{"formula": "ordered Hf₀.₅Zr₀.₅O₂", "sg": "Pc", "case": "pair made of yttrium incorporated on the hafnium sublattice and fluorine incorporated on the oxygen sublattice (Y_{Hf}–F_{O}), polar orthorhombic polymorph, (001) planes occupied alternately by hafnium and zirconium, net charge +1, electron spin 1/2, at the oxygen position averaging 2.11 Å from 2 Hf and 1 Zr, symmetry close to C1", "xc": "HSE06", "remark": "a lower, rearranged state exists", "net spin magnetization summed over all F sites [electrons]": 0.00, "net spin magnetization summed over all Hf sites [electrons]": -0.01, "net spin magnetization summed over all O sites [electrons]": 1.04, "net spin magnetization summed over all Y sites [electrons]": 0.00, "net spin magnetization summed over all Zr sites [electrons]": -0.03}